First-principles data

With r2SCAN+rVV10, we obtain for orthorhombic K2MgS2 in Ibam, orthorhombic a hole mass parallel to the c-axis of 1.3 m_e, a hole mass along the b-axis of 2.5 m_e and a hole effective mass along a of 15 m_e.

Calculations on monoclinic SrHfGe2O7 in C2, monoclinic with r²SCAN yield a hole mass 5° off [10−1] of 1.4 m_e, a hole mass 18° off [101] of 4.8 m_e and a hole mass along the b-axis of 10 m_e.

With r2SCAN+rVV10, we obtain for monoclinic K2CeAg2Se4 in C2/m, monoclinic a hole mass along the b-axis of 0.44 m_e, a mh* (16° from a) of 7.0 m_e and a hole effective mass mh* at 16° from the (001) normal of 14 m_e.

With r2SCAN+U+rVV10, we obtain for TmCrCl6 in C2 a hole mass 5° off [101] of 1.9 m_e, a hole mass 3° off [10−1] of 4.8 m_e and a hole mass along the b-axis of 14 m_e.

With r2SCAN+U, we obtain for tetragonal Mg6CoMnO8 in P4/mmm, tetragonal an in-plane (ab) hole effective mass of 1.5 m_e.

Calculations on triclinic CoSeO4·5H2O in P-1, triclinic with r2SCAN+U+rVV10 yield a hole effective mass mh* at 30° from the (001) normal of 14 m_e, a mh* (13° from a) of 26 m_e and a hole effective mass mh* at 38° from [010] of 47 m_e.

With r²SCAN, we obtain for trigonal BaV2SiO8 in P-3, trigonal an in-plane (ab) hole effective mass of 3.1 m_e and a hole mass parallel to the c-axis of 4.3 m_e.

Calculations on tetragonal Ba4H4ICl3 in P4mm, tetragonal with r2SCAN+rVV10 yield an in-plane (ab) hole effective mass of 6.2 m_e and a hole mass parallel to the c-axis of 0.91 m_e.

With r²SCAN, we obtain for rhombohedral Li4RaP2 in R-3m, rhombohedral an in-plane (ab) hole effective mass of 0.68 m_e and a hole mass parallel to the c-axis of 1.8 m_e.

Calculations on orthorhombic Rb2NiVS4 in Fddd, orthorhombic with r2SCAN+rVV10 yield a hole effective mass along a of 2.0 m_e and a hole mass along the b-axis of 16 m_e.

Calculations on monoclinic RhBr3 in C2/m, monoclinic with r2SCAN+rVV10 yield a mh* (8° from a) of 1.4 m_e, a hole mass along the b-axis of 1.9 m_e and a hole effective mass mh* at 8° from the (001) normal of 3.1 m_e.

Calculations on orthorhombic ErMn2O5 in Pbam, orthorhombic with r2SCAN+U yield a hole mass parallel to the c-axis of 4.2 m_e and a hole effective mass along a of 4.5 m_e.